{"formula": "reaction of adsorbed Cp with adsorbed atomic O to form adsorbed cyclo[CCHCHCHCH] and adsorbed OH on Ru(10-11)", "xc": "optB88-vdW//rev-vdW-DF2", "remark": "not checked against measurements", "reaction energy with each species adsorbed separately [eV]": 0.61}
{"formula": "Al(CH3)3Cl* + Ti(CH3)Cl2* ⟶ Ti(CH3)2Cl2* + Al(CH3)2Cl* step at the Al-terminated γ-TiAl (110) slab", "xc": "r²SCAN+rVV10//rev-vdW-DF2", "remark": "this method puts whole depositions too far uphill; the energy of spin polarization is rev-vdW-DF2's; the slab's lower magnetic state isn't used", "reaction energy with each species adsorbed separately [eV]": -1.04}
{"formula": "amorphous Si3N4 with 4.3 NH2 and 4.3 NH per nm², carrying the product of N-H* + Ru(C6H6)(chd) → N-Ru(C6H6)(chd·H)*", "case": "reaction Ru(C6H6)(chd·H)* + H2 → Ru(chd·H)(H2)* + C6H6 (with the co-reactant's H-H bond parted), simulation cell cross-section 1.16 nm²", "xc": "rev-vdW-DF2//r²SCAN+rVV10", "remark": "not checked against measurements; its edge-sharing tetrahedra may be unusually reactive; one patch of a glass that a learned potential made; the precursor's own reaction is doubtful; the slab has a lower form", "reaction energy from the separated reactants to the adsorbed products [eV]": -0.42, "ΔE, separated reactants → separated products [eV]": 0.44, "reaction energy for desorption of the gaseous product [eV]": 0.86}
{"formula": "the reaction Mo(CH2CHCHCH2)* + O* → Mo* + CH2CHCH(CH2)O* on Mo(110)", "xc": "RPBE//rev-vdW-DF2", "remark": "this method puts whole depositions too far uphill", "reaction energy with each species adsorbed separately [eV]": 1.94}
{"formula": "reaction Ti(CH3CH(CH2)CH3)(N(CH3)2)2Cl* + H* → Ti(N(CH3)2)2Cl* + CH3CH(CH3)CH3* on Al-terminated Al3Ti(110)", "xc": "optB88-vdW//rev-vdW-DF2", "remark": "this method puts whole depositions too far uphill", "reaction energy with each species adsorbed separately [eV]": -1.01}
{"formula": "Si(100)-(2×1):Br with one Br on each dimer atom", "case": "etch step (*Si)2SiBr2 → the surface without it + SiBr2(g) (SiBr2 leaving; once the site has reacted with 1 Br2), 1.18 nm^2 surface supercell", "xc": "RPBE//r²SCAN+rVV10", "remark": "r2SCAN+rVV10 missed its lab check on desorption; includes the strain of a crowded layer; one ligand starts as a bridge to another atom", "ΔE_r for forming the separated products [eV]": -1.30}
{"formula": "reaction Nb(Cp)* + H* → Nb* + CpH* on Si-terminated NbSi2(10-12)", "xc": "rev-vdW-DF2", "remark": "this method puts whole depositions too far uphill; the surface itself rearranges", "reaction energy with each species adsorbed separately [eV]": 2.09}
{"formula": "the reaction Al(acac)Cl* → AlCl* + acac* on Al/Ir-terminated IrAl(110)", "case": "acac: acetylacetonate", "xc": "RPBE//rev-vdW-DF2", "remark": "this method puts whole depositions too far uphill", "reaction energy with each species adsorbed separately [eV]": 0.65}
{"formula": "bond scission of adsorbed CH4 that gives CH3* and H* on copper (111)", "xc": "r²SCAN+rVV10//rev-vdW-DF2", "remark": "not checked against measurements", "reaction energy with each species adsorbed separately [eV]": 0.45}
{"formula": "amorphous Al2O3 with 7.2 OH per nm²", "case": "reaction [C8H17S]* + MoO2Cl2 → Cl* + [C8H17S]MoO2Cl at a full inhibitor layer of 1-octanethiol (bound by OctSH + OH* → C8H17S* + H2O; 4.5 per nm²), less one molecule per cell,, 1.11 nm² cell", "xc": "r²SCAN+rVV10", "remark": "not checked against measurements; one patch of a glass that a learned potential made; the slab has a lower form", "reaction energy from the separated reactants to the adsorbed products [eV]": -0.92, "ΔE, separated reactants → separated products [eV]": 0.37}
{"formula": "the reaction OH* → H* + O* on Ir(211)", "xc": "rev-vdW-DF2", "remark": "not checked against measurements", "reaction energy with each species adsorbed separately [eV]": -0.29}
{"formula": "ALD surface step Ni(CH2CHCH2)* + H* → Ni* + CH3CHCH2* on the Al/Ni-terminated NiAl(110) slab", "xc": "rev-vdW-DF2", "remark": "this method puts whole depositions too far uphill", "reaction energy with each species adsorbed separately [eV]": 0.68}
{"formula": "a-HfO2 with an OH site density of 6.7 sites/nm²", "case": "reaction O-H* + HfCpCl3 → O-Hf(C5H5)Cl2* + HCl (HfCpCl3 = trichloro(cyclopentadienyl)hafnium) at a full inhibitor layer of (dimethylamino)trimethylsilane (bound by SiMe3(NMe2) + H* → SiC3H9* + C2H7N; 2.5 per nm²), simulation cell cross-section 1.19 nm²", "xc": "rev-vdW-DF2//r²SCAN+rVV10", "remark": "not checked against measurements; one patch of a glass that a learned potential made", "ΔE, separated reactants → separated products [eV]": 0.29}
{"formula": "a-SiO2 with an OH site density of 4.1 sites/nm²", "case": "reaction [C2H2N3]* + Mo(CO)6 → [C2H2N3]Mo(CO)5* + CO at a full inhibitor layer of 1,2,4-triazole (bound by triazole + OH* → C2H2N3* + H2O; 3.4 per nm²), simulation cell cross-section 1.45 nm²", "xc": "optB88-vdW//r²SCAN+rVV10", "remark": "not checked against measurements; one patch of a glass that a learned potential made; the slab has a lower form", "reaction energy from the separated reactants to the adsorbed products [eV]": -0.17, "ΔE, separated reactants → separated products [eV]": 0.08}
{"formula": "dissociation step *Al(CH3)3 → *Al(CH3)2 + *CH3 on the (111) facet of Al3Sc terminated by both Al and Sc", "xc": "RPBE//rev-vdW-DF2", "remark": "this method puts whole depositions too far uphill", "reaction energy with each species adsorbed separately [eV]": -0.28}
{"formula": "bond-breaking step that turns adsorbed CH3NH2 into adsorbed CH3NH plus hydrogen adatom on Al/Rh-terminated RhAl(110)", "xc": "optB88-vdW//rev-vdW-DF2", "remark": "not checked against measurements", "reaction energy with each species adsorbed separately [eV]": -0.01}
{"formula": "clean Si(001)-2×1", "case": "reaction SiH3Cl(g) → SiH2Cl* + H* (dissociative adsorption) at neighbouring atoms of two dimers in one row (bare Ge and bare Ge), 2.36 nm² cell", "xc": "HSE06-D3(BJ)//r²SCAN+rVV10", "remark": "not checked against measurements; a state with two lone dangling bonds may have a lower, spin-polarized form", "E(product) − E(separated reactants) [eV]": -1.59}
{"formula": "C2* decomposition to 2 C* over rhodium (211)", "xc": "RPBE//rev-vdW-DF2", "remark": "not checked against measurements", "reaction energy with each species adsorbed separately [eV]": -0.50}
{"formula": "the reaction SiF2I2* → SiF2I* + I* on Ru/Si-terminated CsCl-type RuSi(110)", "xc": "optB88-vdW//rev-vdW-DF2", "remark": "not checked against measurements; an adsorbed state has a lower form, perhaps behind a barrier", "reaction energy with each species adsorbed separately [eV]": -1.84}
{"formula": "the reaction SiH* → H* + Si* on Ni(111)", "xc": "RPBE//rev-vdW-DF2", "remark": "not checked against measurements", "reaction energy with each species adsorbed separately [eV]": -0.06}
{"formula": "(3 NH2 + 1 NH3) per 4 top Al atoms on AlN(0001)", "case": "reaction N-H* + MoOF4 → N-MoOF3* + HF, simulation cell cross-section 1.00 nm²", "xc": "rev-vdW-DF2//r²SCAN+rVV10", "remark": "not checked against measurements; other bonds change too; the polar slab has an unscreened field", "reaction energy from the separated reactants to the adsorbed products [eV]": -1.17, "ΔE, separated reactants → separated products [eV]": -0.52, "reaction energy for desorption of the gaseous product [eV]": 0.65}